Calculated properties

According to DD-PBE0 on HSE06 geometries, an interstitial C atom in diamond cubic silicon (space group Fd-3m) (charge +1, spin 1/2, about C2v symmetry, nucleus: Si with 4 Si at 2.29 to 2.36 Å, 3.39 Å from the atom with the most spin, mean of 2 alike) (remark: the isotropic part lacks core polarization) has an isotropic ²⁹Si hyperfine coupling a of -33.2 MHz and an axial ²⁹Si hyperfine coupling b (A∥ = a + 2b) of -5.20 MHz.
According to hybrid DFT (HSE06), F on O's site next to interstitial H in α-quartz SiO2 (space group P3221) (charge +1, spin 1/2, about C1 symmetry, nucleus: Si with 3 O at 1.57 to 1.59 Å and 1 F at 1.79 Å, 1.98 Å from the atom with the most spin) (remark: this charge is never the stable one; the isotropic part lacks core polarization) has an isotropic ²⁹Si hyperfine coupling a of 22.8 MHz and an axial ²⁹Si hyperfine coupling b (A∥ = a + 2b) of -3.01 MHz.
According to PBEsol on HSE06 geometries, P on Si's site next to P on Si's site in β-Si3N4 (space group P63/m) (charge -1, spin 1/2, about C1 symmetry, nucleus: Si with 4 N at 1.73 to 1.76 Å, 2.99 Å from the atom with the most spin) (remark: this charge is never the stable one; the isotropic part lacks core polarization) has an isotropic ²⁹Si hyperfine coupling a of -38.3 MHz and an axial ²⁹Si hyperfine coupling b (A∥ = a + 2b) of -1.65 MHz.
According to PBEsol on HSE06 geometries, a vacancy of C next to a vacancy of C in 4H-SiC (space group P63mc) (4H polytype, charge +1, spin 1/2, on the hexagonal site of C and the quasi-cubic site of C, about Cs symmetry, nucleus: Si with 4 C at 1.88 to 1.90 Å, 3.05 Å from the atom with the most spin, mean of 2 alike) (remark: the isotropic part lacks core polarization) has an isotropic ²⁹Si hyperfine coupling a of -19.8 MHz and an axial ²⁹Si hyperfine coupling b (A∥ = a + 2b) of -2.36 MHz.